We ran DFT (r2SCAN) on tetragonal ZrTiNi2Ge4 [P4mm, no. 99] and found that its calculated band gap is 0.00 eV.

We ran PBEsol+SOC on hexagonal BaAu2 [P6/mmm, no. 191] (remark: doubtful) and found that its avg. Fermi velocity v_F is 6.790 10⁵ m/s.

When Cu2ZnSiS2Se2 [Fmm2] is calculated with DFT (LDA), the direction-averaged hole mass m_h (harmonic mean) is 0.377 m0.

When NdNiBi [F-43m] is calculated with LDA+U, the mean density of states in a window of roughly ±0.2 eV centred on E_F is 2.598 states/eV per atom, the avg. Fermi velocity v_F is 1.097 10⁵ m/s, the spin polarisation near the Fermi level is 52.80 % and the largest local magnetic moment (spin contribution) is 3.332 μ_B.